Formula & Symmetry & System & Functional & Frequency below which heat is carried (50%) [cm-1] & Frequency below which heat is carried (90%) [cm-1] \\
\hline
K$_{2}$SiP$_{2}$ & Ibam & at 300 kelvin & r2SCAN+rVV10 & 60 & 278 \\
Sc$_{2}$CF$_{2}$ & P$\bar{3}$m1 & at 300 kelvin & r2SCAN+rVV10 & 123 & 271 \\